According to r²SCAN, CdSe (space group Fm-3m) (+0.75% uniaxial strain along [001]) has a DOS near EF (about ±0.2 eV) of 0.172 states/eV per atom, a ⟨vF⟩ of 3.115 10⁵ m/s, an energy relative to the unstrained structure of 0.293 meV atom⁻¹ and a uniaxial stress (tension positive) of 0.683 GPa.

According to HSEsol, full-Heusler MnCo2Sn (+1.5% equibiaxial strain in (111), other strain components zero) has a DOS near EF (about ±0.2 eV) of 0.599 states/eV per atom, an electron spin polarization in an energy window around EF of -53.66 % and a maximum atom-resolved spin moment of 3.836 Bohr magnetons. Experiment gives unstrained MnCo2Sn (L2_1, Fm-3m) an ordered moment of 3.6 μB (for Mn).

According to DFT-LDA, Cr2Ru (space group Fd-3m) has a DOS near EF (about ±0.2 eV) of 0.777 states/eV per atom.

According to DFT-LDA, SnCdSe2 (space group P4/mmm) (in the SnGeSe2 lattice) has a DOS near EF (about ±0.2 eV) of 0.207 states/eV per atom and a ⟨vF⟩ of 7.230 10⁵ m/s.